## Ge3SiO8 (P3221)
r2SCAN results
powder d: 0.87 pm/V
largest d with pump and harmonic polarised alike: 1.26 pm/V
Miller ratio: 0.153 pm/V

## ZnGaAlTe₄ (#82)
r2SCAN results
powder d: 55.9 pm/V
largest d with pump and harmonic polarised alike: 76.4 pm/V
Miller ratio: 0.153 pm/V

## CdZn4Se5 (R3m)
r2SCAN results
powder d: 21.5 pm/V
largest d with pump and harmonic polarised alike: 33.7 pm/V
Miller ratio: 0.130 pm/V

## langasite-type Sr₃Al₃TaSi₂O₁₄
r2SCAN results
powder d: 0.54 pm/V
largest d with pump and harmonic polarised alike: 0.78 pm/V
Miller ratio: 0.064 pm/V

## W₃MoTe₂Se₆ (#187)
r2SCAN results
powder d: 2.65 pm/V
largest d with pump and harmonic polarised alike: 3.83 pm/V
Miller ratio: 0.002 pm/V

## HgAsP (#160)
r2SCAN results
powder d: 62.8 pm/V
largest d with pump and harmonic polarised alike: 90.0 pm/V
Miller ratio: 0.036 pm/V

## Bi12TiO20 (I23)
r2SCAN results
powder d: 4.48 pm/V
largest d with pump and harmonic polarised alike: 6.12 pm/V
refractive index: 2.389
Miller ratio: 0.043 pm/V
measured: refractive index 2.65 (sillenite, single crystal, at 514 nm, 298 K)

## ordered AlAs₀.₅P₀.₅ (#115)
r2SCAN results
powder d: 17.3 pm/V
largest d with pump and harmonic polarised alike: 23.7 pm/V
Miller ratio: 0.056 pm/V

## Ba₃Sc₂Ge₄O₁₄ (#5)
r2SCAN results
powder d: 1.26 pm/V
largest d with pump and harmonic polarised alike: 1.81 pm/V
Miller ratio: 0.093 pm/V

## La3InO6 (Cmc21)
r2SCAN results
powder d: 1.06 pm/V
largest d with pump and harmonic polarised alike: 2.30 pm/V
Miller ratio: 0.032 pm/V

## Zn₄OS₃ (#215)
r2SCAN results
powder d: 0.78 pm/V
largest d with pump and harmonic polarised alike: 1.07 pm/V
refractive index: 2.32
Miller ratio: 0.009 pm/V

## Se2S (P21)
r2SCAN results
powder d: 27.1 pm/V
largest d with pump and harmonic polarised alike: 44.1 pm/V
Miller ratio: 0.094 pm/V

## Ba₄Ti₁₁O₂₆ (#1)
r2SCAN results
powder d: 1.91 pm/V
largest d with pump and harmonic polarised alike: 3.32 pm/V
Miller ratio: 0.032 pm/V

## AgInGeTe₄ (#82)
r2SCAN results
powder d: 223 pm/V
largest d with pump and harmonic polarised alike: 305 pm/V
Miller ratio: 0.214 pm/V

## chalcopyrite copper gallium sulfide (#122)
r2SCAN results
powder d: 12.2 pm/V
largest d with pump and harmonic polarised alike: 16.6 pm/V
Miller ratio: 0.046 pm/V

## SrGeSe2 (Pmc21)
r2SCAN results
powder d: 46.4 pm/V
largest d with pump and harmonic polarised alike: 80.5 pm/V
Miller ratio: 0.072 pm/V

## Pb₅Zr₃Ti₂O₁₅ (PZT 60/40) (#160)
r2SCAN results
powder d: 8.10 pm/V
largest d with pump and harmonic polarised alike: 12.5 pm/V
Miller ratio: 0.068 pm/V

## ZnCl2 (Pna21)
r2SCAN results
powder d: 0.86 pm/V
largest d with pump and harmonic polarised alike: 1.53 pm/V
Miller ratio: 0.110 pm/V

## orthorhombic magnesium tin nitride
r2SCAN results
powder d: 2.28 pm/V
largest d with pump and harmonic polarised alike: 3.69 pm/V
Miller ratio: 0.025 pm/V

## BaZnF₄ (barium zinc fluoride) (#36)
r2SCAN results
powder d: 0.05 pm/V
largest d with pump and harmonic polarised alike: 0.08 pm/V
Miller ratio: 0.019 pm/V

## La3CuGeSe7 (P63)
r2SCAN results
powder d: 14.6 pm/V
largest d with pump and harmonic polarised alike: 15.7 pm/V
Miller ratio: 0.043 pm/V

## gamma-lithium thiophosphate
r2SCAN results
powder d: 3.95 pm/V
largest d with pump and harmonic polarised alike: 5.86 pm/V
Miller ratio: 0.168 pm/V

## Ba₈In₈O₁₉ (#8)
r2SCAN results
powder d: 1.54 pm/V
largest d with pump and harmonic polarised alike: 2.69 pm/V
Miller ratio: 0.040 pm/V

## InSb4F13 (I-4)
r2SCAN results
powder d: 0.11 pm/V
largest d with pump and harmonic polarised alike: 0.15 pm/V
Miller ratio: 0.017 pm/V